BaAg3Sb2 in C2/m, #12, (110) surface, 8.8-Å-thick slab; DFT-r2SCAN; mean density of states in a window of roughly ±0.2 eV centred on EF 0.199 states/eV per atom
WCo in R-3m, #166, (10-10) surface, 3.9-Å-thick slab; DFT-r2SCAN; mean density of states in a window of roughly ±0.2 eV centred on EF 0.866 states/eV per atom; spin polarisation of the electronic states near the Fermi level -8.11 %; highest spin magnetic moment among all atomic sites 1.899 Bohr magnetons
Sc4Co2Cu in R-3m, #166, (10-11) surface, 11.2-Å-thick slab; HISS; mean density of states in a window of roughly ±0.2 eV centred on EF 0.580 states/eV per atom
La3PtCu in C2/m; r2SCAN+D3(BJ)-ATM; mean density of states in a window of roughly ±0.2 eV centred on EF 0.890 states/eV per atom
V7Mo2 in C2/m, #12; AM05; mean density of states in a window of roughly ±0.2 eV centred on EF 1.346 states/eV per atom
Hf2Zr7 in P-62m; DFT-PBEsol; mean density of states in a window of roughly ±0.2 eV centred on EF 1.111 states/eV per atom; G_VRH 40.35 GPa; isotropic Young's modulus in the Voigt–Reuss–Hill (VRH) scheme 106.9 GPa; C11 163.6 GPa; C12 90.90 GPa; C13 52.37 GPa
YbNi2P2 in I4/mmm, (100) surface, 11.5 Å film; r2SCAN+rVV10 (remark: doubtful); mean density of states in a window of roughly ±0.2 eV centred on EF 1.046 states/eV per atom
Ti3B4 in Immm, (100) surface, 6.0 Å film; MS-PBEl; mean density of states in a window of roughly ±0.2 eV centred on EF 0.526 states/eV per atom
Ti3Rh2Pd in P4/mmm, (110) surface, 8.2 Å film; DFT-PBEsol; mean density of states in a window of roughly ±0.2 eV centred on EF 1.174 states/eV per atom
MoCr2 in P63/mmc, #194, (10-10) surface, 4.1-Å-thick slab; DFT-HSE06; mean density of states in a window of roughly ±0.2 eV centred on EF 0.747 states/eV per atom
SrPt2GaAl in I-4m2, (100) surface, 6.3 Å film; DFT-r2SCAN; mean density of states in a window of roughly ±0.2 eV centred on EF 0.431 states/eV per atom
Cu2GeSSe2 in Imm2, #44, (010) surface, 11.5-Å-thick slab; DFT-PBEsol; mean density of states in a window of roughly ±0.2 eV centred on EF 0.191 states/eV per atom
HfNb2Sn in P21/m, #11, (100) surface, 12.7-Å-thick slab; r2SCAN+SOC; mean density of states in a window of roughly ±0.2 eV centred on EF 0.846 states/eV per atom
Ag2V2TiS6 in C2/m, #12, (110) surface, 9.5-Å-thick slab; BLYP; mean density of states in a window of roughly ±0.2 eV centred on EF 0.330 states/eV per atom
TiW2Mn in F-43m, #216, (110) surface, 6.5-Å-thick slab; rMS-RPBEl; mean density of states in a window of roughly ±0.2 eV centred on EF 1.075 states/eV per atom; spin polarisation of the electronic states near the Fermi level 0.05 %; highest spin magnetic moment among all atomic sites 2.934 Bohr magnetons
CoPd in P-6m2, #187, (11-20) surface, 5.3-Å-thick slab; DFT-HSE06 (remark: doubtful: the cells may be in different spin or electronic states, so their differences needn't come from the stated change); mean density of states in a window of roughly ±0.2 eV centred on EF 0.207 states/eV per atom; spin polarisation of the electronic states near the Fermi level 37.11 %
Au3In4Bi3 in P3m1, (11-20) surface, 6.7 Å film; HSE12 (remark: doubtful); mean density of states in a window of roughly ±0.2 eV centred on EF 0.190 states/eV per atom
Zr2PtGe in P21/m, #11; vdW-DF3-opt1; mean density of states in a window of roughly ±0.2 eV centred on EF 0.797 states/eV per atom
MgAg8In2 in C2/m, #12, (110) surface, 8.1-Å-thick slab; DFT-r2SCAN; mean density of states in a window of roughly ±0.2 eV centred on EF 0.306 states/eV per atom
HfCoGe in Pnma, #62, (001) surface, 14.2-Å-thick slab; DFT-PBEsol; mean density of states in a window of roughly ±0.2 eV centred on EF 0.863 states/eV per atom
V6Mo in C2/m, #12, (100) surface, 17.8-Å-thick slab; r2SCAN+SOC; mean density of states in a window of roughly ±0.2 eV centred on EF 1.376 states/eV per atom
Mg2Pd3Sn in P-3m1, #164, (10-10) surface, 15.6-Å-thick slab; DFT-r2SCAN; mean density of states in a window of roughly ±0.2 eV centred on EF 0.366 states/eV per atom
CoPt2Cu2 in R3m, #160, (11-20) surface, 5.3-Å-thick slab; DFT-HSE06; mean density of states in a window of roughly ±0.2 eV centred on EF 0.242 states/eV per atom; spin polarisation of the electronic states near the Fermi level 4.56 %; highest spin magnetic moment among all atomic sites 2.397 Bohr magnetons
LaNiCuSi2, film, in (100) orientation,, approximately 8 Å thick, indexed in the ordered unit cell, with Au on the outermost Cu sites; DFT-r2SCAN; mean density of states in a window of roughly ±0.2 eV centred on EF 0.578 states/eV per atom
Rh3Co7 in Amm2, #38, (010) surface, 12.8-Å-thick slab; GAM; mean density of states in a window of roughly ±0.2 eV centred on EF 0.973 states/eV per atom; spin polarisation of the electronic states near the Fermi level -67.52 %; highest spin magnetic moment among all atomic sites 2.027 Bohr magnetons
LaNiAu2 in Cmcm; DFT-HSE06; mean density of states in a window of roughly ±0.2 eV centred on EF 0.393 states/eV per atom
NiAuIn2, film, in (11-20) orientation,, approximately 8 Å thick, with Al on the outermost In sites; DFT-PBEsol; mean density of states in a window of roughly ±0.2 eV centred on EF 0.482 states/eV per atom
Pt4Cu5Al in P-1, #2, (001) surface, 11.5-Å-thick slab; r2SCAN+SOC; mean density of states in a window of roughly ±0.2 eV centred on EF 0.392 states/eV per atom
SrY2Ni4Ga2 in C2/m, #12, (001) surface, 7.8-Å-thick slab; DFT-r2SCAN (remark: doubtful); mean density of states in a window of roughly ±0.2 eV centred on EF 0.641 states/eV per atom
Pd8Cu, film, in (110) orientation,, approx. thickness: 12 Å, orientation: {100} (parent cubic basis), substitution: Ni for outermost Pd; DFT-r2SCAN; mean density of states in a window of roughly ±0.2 eV centred on EF 0.881 states/eV per atom; spin polarisation of the electronic states near the Fermi level -55.14 %; highest spin magnetic moment among all atomic sites 1.110 Bohr magnetons
ScAl2Si2 in P-3m1, #164; DFT (LDA); mean density of states in a window of roughly ±0.2 eV centred on EF 0.373 states/eV per atom
CaPtCuGa2 in I-4m2, #119, (100) surface, 6.2-Å-thick slab; DFT-r2SCAN; mean density of states in a window of roughly ±0.2 eV centred on EF 0.458 states/eV per atom